## Ba2AuSn3 (Fmmm, orthorhombic), Al-on-Sn substitution (site 1 of 2), 1 of 12 replaced
HSE06 hybrid DFT results
remark: doubtful: it includes the strain energy of another functional's geometry
energy of substitution: 0.3 eV

## Y5RhAu4 (P4/mmm, tetragonal), (110) facet, 9.9 Å thick
HSE06 hybrid DFT results
work function φ: 3.4 eV